Simulation summary

Compound; Functional; Remark; Standard deviation σ over sites neighbouring voids of the smallest energy barrier for N2 to reach another site in one jump in the 0 charge state [eV]
an interstitial N2 molecule in amorphous In-Ga-Zn oxide (In:Ga:Zn = 2:1:1); HISS; "a learned potential made the glass; not checked against measurements; a lower hop is often missed; one hop doesn't show how mobile it is"; 1.26